formula & case & functional & remark & result \\
\hline
isolated neutral Cd–Hf atom pair & ΔE = E$_{pair}$ − ΣE_atom, lowest electronic state identified & scalar-relativistic PBE0 & not checked against measurements & interaction energy at a separation of 0.9 Å 405.6 eV; interaction energy at a separation of 1 Å 251.6 eV \\
isolated neutral P–Ba atom pair & ΔE = E$_{pair}$ − ΣE_atom, lowest electronic state identified & scalar-relativistic r²SCAN & not checked against measurements & interaction energy at a separation of 0.25 Å 8702.7 eV; interaction energy at a separation of 0.3 Å 5787.2 eV; interaction energy at a separation of 0.35 Å 3919.2 eV; interaction energy at a separation of 0.4 Å 2741.8 eV; interaction energy at a separation of 0.45 Å 1989.2 eV; interaction energy at a separation of 0.5 Å 1490.2 eV \\
an isolated pair of neutral O and Au atoms & lowest electronic state found, relative to the separate atoms & scalar-relativistic Hartree-Fock & not checked against measurements & interaction energy at a separation of 0.2 Å 9864.5 eV; interaction energy at a separation of 0.25 Å 6106.9 eV; interaction energy at a separation of 0.3 Å 3952.6 eV; interaction energy at a separation of 0.35 Å 2645.3 eV; interaction energy at a separation of 0.4 Å 1840.2 eV; interaction energy at a separation of 0.45 Å 1320.3 eV \\
isolated neutral Se–Mo atom pair & ΔE = E$_{pair}$ − ΣE_atom, lowest electronic state identified & scalar-relativistic CCSD(T) & not checked against measurements; less sure, as one determinant describes the pair poorly & interaction energy at a separation of 1.2 Å 71.65 eV \\
an isolated pair of neutral P and Sc atoms & lowest electronic state found, relative to the separate atoms & scalar-relativistic MP2 & not checked against measurements & interaction energy at a separation of 0.5 Å 719.9 eV; interaction energy at a separation of 0.6 Å 435.4 eV; interaction energy at a separation of 0.7 Å 285.7 eV; interaction energy at a separation of 0.8 Å 188.7 eV; interaction energy at a separation of 0.9 Å 119.6 eV; interaction energy at a separation of 1 Å 75.17 eV \\
isolated neutral Ag–Pb atom pair & ΔE = E$_{pair}$ − ΣE_atom, lowest electronic state identified & scalar-relativistic Hartree-Fock & not checked against measurements; lacks spin-orbit coupling, which matters here & interaction energy at a separation of 2 Å 4.394 eV; interaction energy at a separation of 2.2 Å 1.537 eV; interaction energy at a separation of 2.4 Å 0.301 eV \\
isolated neutral Si–Lu atom pair & ΔE = E$_{pair}$ − ΣE_atom, lowest electronic state identified & scalar-relativistic PBE0 & not checked against measurements & interaction energy at a separation of 1.2 Å 48.17 eV; interaction energy at a separation of 1.3 Å 30.95 eV; interaction energy at a separation of 1.4 Å 19.93 eV; interaction energy at a separation of 1.5 Å 12.76 eV; interaction energy at a separation of 1.6 Å 7.996 eV; interaction energy at a separation of 1.8 Å 2.485 eV \\
isolated neutral Ar–Kr atom pair & ΔE = E$_{pair}$ − ΣE_atom, lowest electronic state identified & scalar-relativistic CCSD(T) & the same calculation in r2SCAN missed its lab check on noble gases' repulsion below 80 eV & interaction energy at a separation of 2.6 Å 0.840 eV; interaction energy at a separation of 2.8 Å 0.395 eV; interaction energy at a separation of 3 Å 0.173 eV; interaction energy at a separation of 3.25 Å 0.050 eV; interaction energy at a separation of 3.5 Å 0.005 eV \\